Calculated properties

With harmonic transition-state theory on rev-vdW-DF2, we obtain for the reaction Al(CH3)3Cl* + RuCl3* → Al(CH3)2Cl* + Ru(CH3)Cl3* on Ru(0001) (remark: this method missed its lab check on barriers; a bond is so stretched that an adsorbate may be little more than its pieces; the barrier may be far too high, as the path may not begin at the reactant's lowest pose; the path may not begin at the reactant's pose; only an estimate, as no saddle converged) a log10 k<sub>fwd</sub> (s⁻¹ per site, unit coverages) at 200 °C of -2.1, a log10 k<sub>fwd</sub> (s⁻¹ per site, unit coverages) at 300 °C of 0.8 and a log10 k<sub>fwd</sub> (s⁻¹ per site, unit coverages) at 400 °C of 2.8.